Q: What does DFT-PBEsol give for ScGaAl2N4 (space group Cm) (-3% uniaxial strain along [001], other dimensions held)?
A: The strain-induced change in total energy is 10.05 meV/atom and the tension-positive uniaxial stress is -8.931 GPa.

Task: estimate the r²SCAN+D3(BJ) result for Sr2TeI2 (space group P-3m1, #164) (+2% biaxial strain in (0001), no Poisson relaxation).
Answer: strain-induced change in total energy 4.706 meV/atom and average in-plane stress (tensile positive) 0.857 GPa

Task: estimate the DFT-PBEsol result for InAl3P3Sb (space group Pmm2, #25) (ε_biax = +3% in the (001) plane).
Answer: strain-induced change in total energy 12.50 meV/atom and average in-plane stress (tensile positive) 2.808 GPa

Task: estimate the DFT-r2SCAN result for BiSbV2O8 (space group P2, #3) (+4.5% biaxial strain in (100), no Poisson relaxation).
Answer: strain-induced change in total energy 12.09 meV/atom and average in-plane stress (tensile positive) 2.449 GPa

Q: What does rSCAN give for antifluorite Mg2Si (ε_biax = +1.5% in the (110) plane)?
A: The strain-induced change in total energy is 4.041 meV/atom and the average in-plane stress (tensile positive) is 1.997 GPa.

Task: estimate the optB88-vdW result for ScAlN2 (space group R-3m, #166) (uniaxial [11-20] strain of -0.8%).
Answer: strain-induced change in total energy 0.829 meV/atom and tension-positive uniaxial stress -3.175 GPa

Q: What does DFT-PBEsol give for wurtzite CdSe (space group P63mc) (-1% biaxial strain in the (11-20) plane)?
A: The strain-induced change in total energy is 1.286 meV/atom and the average in-plane stress (tensile positive) is -0.660 GPa.

Q: What does PET-MAD-S 1.6 (machine-learned potential) give for half-Heusler TiPtGe (space group F-43m) (-3% biaxial strain in the (110) plane)?
A: The strain-induced change in total energy is 28.66 meV/atom and the average in-plane stress (tensile positive) is -9.137 GPa.

Q: What does PET-MAD-S 1.6+D3(BJ) (machine-learned potential) give for Hf3ZrO8 (space group P-4m2, #115) (ε_biax = -1.5% in the (100) plane)?
A: The strain-induced change in total energy is 5.038 meV/atom and the average in-plane stress (tensile positive) is -5.070 GPa.

Q: What does PBEsol+D3 give for SrSnO3 (space group Cmcm, #63) (uniaxial [100] strain of -0.8%)?
A: The strain-induced change in total energy is 0.814 meV/atom and the tension-positive uniaxial stress is -2.357 GPa.

Task: estimate the SevenNet-l3i5 (machine-learned potential) result for γ-TiCu (+3% biaxial strain in (110), no Poisson relaxation).
Answer: strain-induced change in total energy 25.87 meV/atom and average in-plane stress (tensile positive) 8.876 GPa

Task: estimate the DFT (LDA) result for wurtzite GaP (space group P63mc) (-0.8% uniaxial strain along [11-20]).
Answer: strain-induced change in total energy 0.604 meV/atom and tension-positive uniaxial stress -1.158 GPa

Task: estimate the rVV10 result for Bi3S3O2 (space group I4/mmm, #139) (uniaxial [100] strain of -1.5%).
Answer: strain-induced change in total energy 1.373 meV/atom and tension-positive uniaxial stress -1.356 GPa

Task: estimate the DFT (LDA) result for sphalerite-type CdTe (+1.5% [110]/[001] shear strain).
Answer: strain-induced change in total energy 0.510 meV/atom and stress in shear 0.333 GPa

Q: What does DFT-PBEsol give for AlBN2 (space group P3m1, #156) (ε_biax = -1% in the (0001) plane)?
A: The strain-induced change in total energy is 2.980 meV/atom and the average in-plane stress (tensile positive) is -5.802 GPa.

Q: What does DFT-r2SCAN give for zinc-blende BeS (space group F-43m, #216) (ε_biax = -2% in the (111) plane)?
A: The strain-induced change in total energy is 9.113 meV/atom and the average in-plane stress (tensile positive) is -5.121 GPa.

Task: estimate the DFT-PBEsol result for zinc-blende AlAs (ε_biax = +1.5% in the (110) plane).
Answer: strain-induced change in total energy 4.638 meV/atom and average in-plane stress (tensile positive) 2.162 GPa

Task: estimate the r²SCAN+rVV10 result for Cs2CoS2F (space group P-3m1, #164) (under uniaxial strain of +2.25% in the [0001] direction, other dimensions fixed).
Answer: strain-induced change in total energy 3.662 meV/atom and tension-positive uniaxial stress 2.380 GPa

Task: estimate the PET-OMat-S (machine-learned potential) result for Ca3MgCu2 (space group P4/mmm) (-0.5% biaxial strain in the (100) plane).
Answer: strain-induced change in total energy 0.192 meV/atom and average in-plane stress (tensile positive) -0.245 GPa

Task: estimate the DFT-r2SCAN result for Cd5Hg3S8 (space group P3m1, #156) (-3% biaxial strain in (0001), no Poisson relaxation).
Answer: strain-induced change in total energy 20.33 meV/atom and average in-plane stress (tensile positive) -4.485 GPa

Task: estimate the AM05 result for pyrite-type ZnO2 (ε_biax = -1.5% in the (001) plane).
Answer: strain-induced change in total energy 3.917 meV/atom and average in-plane stress (tensile positive) -4.150 GPa

Q: What does DFT-r2SCAN give for CsMgAgS2 (space group Cmme) (+3% biaxial strain in the (010) plane, other dimensions held)?
A: The strain-induced change in total energy is 8.448 meV/atom and the average in-plane stress (tensile positive) is 1.518 GPa.

Q: What does r²SCAN+D3(BJ) give for Ga2SeS (space group R3m, #160) (uniaxial [1-100] strain of -0.5%)?
A: The strain-induced change in total energy is 0.187 meV/atom and the tension-positive uniaxial stress is -0.522 GPa.

Q: What does DFT-PBEsol give for K2PbSe2O8 (space group R-3m) (-1.6% biaxial strain in the (11-20) plane)?
A: The strain-induced change in total energy is 1.850 meV/atom and the average in-plane stress (tensile positive) is -1.252 GPa.